DFT results

Q: What does r2SCAN meta-GGA give for Mn3Ni24Si5 (space group Pm-3m)?
A: The net moment is 0.61 μB per atom.

Q: What does a learned potential, on a structure that the potential relaxed and DFT didn't give for Fe2NaPd2 (space group #139)?
A: The volume by a learned potential, on a structure that it relaxed and DFT didn't is 16.79 Å³ per atom, the formation energy by a learned potential, on a structure that it relaxed and DFT didn't is 0.230 eV per atom and the energy above rivals by a learned potential, on a structure that it relaxed and DFT didn't is 335 meV per atom.

Q: What does r2SCAN meta-GGA give for Mn3SiZr2 (space group #194) (remark: the magnetic order is undecided)?
A: The largest atomic moment is 3.25 μB, the magnetisation is 0.00 T, the size of the spin polarisation at Fermi level is 0.00 % and the lead of parallel spins over the best other order is -46.2 meV per magnetic atom.

Q: What does r2SCAN meta-GGA give for Cu3Nb2V5 (space group #156)?
A: The net moment is 0.03 μB per atom.

Task: estimate the r2SCAN+U result for FeO4Zr (space group #14).
Answer: net moment 0.00 μB per atom

Task: estimate the GGA-PBEsol result for Zr3TaTc4C4 (space group Pma2).
Answer: energy of formation -0.53 eV per atom

Q: What does r2SCAN meta-GGA give for WFeB (space group Pnma)?
A: The shear modulus is 177 GPa and the Young's modulus is 441 GPa.

Q: What does HSE06+D3 give for CoIr2S5 (space group #15)?
A: The volume is 15.6 Å³ per atom.

Q: What does HSE06 hybrid DFT give for Br2CaCl4Gd2KO5Y3 (space group #8)?
A: The calculated band gap is 0.88 eV.

Task: estimate the r2SCAN meta-GGA result for AuBaGaSe3 (space group #129).
Answer: density 6.32 g/cm³, energy above competing phases 196 meV/atom, cohesive energy 3.62 eV/atom and states at Fermi level 0.20 per eV per atom

Q: What does r2SCAN meta-GGA give for Cu2Be (space group Fd-3m)?
A: The net moment is 0.00 μB per atom.

Task: estimate the r2SCAN meta-GGA result for Ni9Ge (space group Amm2).
Answer: energy of formation -0.04 eV per atom